DFT results

K$_5$(CN$_2$)$_3$ in Im$\bar{3}$m was studied in r2SCAN, where its net moment equals 0.07 μB/atom.

Cu$_3$ZnCr$_4$O$_{12}$ in Im$\bar{3}$ was studied in r2SCAN+U, where its net moment equals 0.00 μB/atom.

Within r2SCAN+U+rVV10, RbTl$_2$MnI$_6$ in P1 is found to have a net moment of 0.40 μB/atom.

Ni$_9$AlSn$_2$ in P4/mmm was studied in r2SCAN, where its net moment equals 0.00 μB/atom.

RaCrTeO$_6$ in C2 was studied in r2SCAN, where its net moment equals 0.00 μB/atom.

CaCrO(PO$_4$) in C2/c was studied in r2SCAN+U, where its net moment equals 0.00 μB/atom.

Within r2SCAN, ZrFe$_4$Ag in F$\bar{4}$3m is found to have a net moment of 1.51 μB/atom.

Within r2SCAN+rVV10, FeRuSb$_6$ in C2/m is found to have a net moment of 0.00 μB/atom.

Li$_7$MoO$_6$ in P1 was studied in r2SCAN+U, where its net moment equals 0.07 μB/atom.

Within r2SCAN, Cu$_4$OF$_6$ in P1 is found to have a net moment of 0.09 μB/atom.

Ba$_3$YNb$_2$O$_9$ in P$\bar{3}$m1 was studied in r2SCAN, where its net moment equals 0.00 μB/atom.

Within r2SCAN, MnAl$_2$Se$_3$S in P1 is found to have a net moment of 0.00 μB/atom.

Within r2SCAN, Sr$_4$Hf$_3$IrO$_{12}$ in P$\bar{1}$ is found to have a net moment of 0.05 μB/atom.

TlCrGe2Cl8 in P-3 was studied in r2SCAN+U+rVV10, where its net moment equals 0.25 μB/atom.

ordered Rb$_{1.5}$K$_{0.5}$F$_3$ in C2/m was studied in r2SCAN, where its net moment equals 0.00 μB/atom.

Sr4GaRuO8 in Cmmm was studied in r2SCAN, where its net moment equals 0.00 μB/atom.